1. As1 B6 P5 (Cm): r2SCAN meta-GGA hole mass (harmonic mean over directions) 0.271 m_e
2. H2 O4 U1 (Cmce), +3% biaxial strain in the (100) plane: TASK calculated smallest direct gap 2.583 eV
3. B1 C1 Hf4 (I4_1md): GGA-PBEsol lowest optical phonon at the zone centre (negative if imaginary) 11.84 cm⁻¹
4. C4 Hf2 Mo1 Si1 (P3m1), P3m1 order with 30% unlike pairs: PET-MAD-S 1.6 (machine-learned potential) volume 13.7 Å³/atom
5. Cs1 In2 K1 Pb2 (P4mm): PET-MAD-S 1.6 (machine-learned potential) volume 38.0 Å³/atom
6. Al1 As1 Ga2 Se3 (Cm): HSE06 hybrid DFT lattice constant a 13.11 Å, lattice constant b 3.893 Å, lattice constant c 6.854 Å, density 4.594 g/cm³, mean distance to the nearest neighbour 2.389 Å, β of the conventional cell 98.85 °
7. LaLuO3 (P3m1), +0.8% biaxial strain in the (11-20) plane: GGA-PBEsol (remark: doubtful) hole mass (harmonic mean over directions) 1.148 m_e
8. Ba1 Ca1 O6 Zr2 (P4/mmm): GW (G0W0 from HSE06) calculated band gap 5.37 eV
9. Nb1 Se4 Y1 (I4_1/a): evGW0@r2SCAN calculated band gap 1.38 eV
10. Al2 C6 Cl10 N2 Te4 (P-1): rVV10 formation energy -0.55 eV/atom
11. Ag1 Se3 Sr1 Y1 (Cmcm): MACE-MPA-0 (machine-learned potential) bulk modulus 42 GPa
12. Fe1 Ge2 Mn1 Y1 (I-4m2), +1.5% biaxial strain in the (001) plane, other dimensions held: DFT-LDA magnetic moment 0.54 μB/atom